Calculated properties

At6C6 in P2_1/c was studied in r2SCAN+D3(BJ), where its mean distance from the At site to its first shell of neighbours equals 2.247 Å.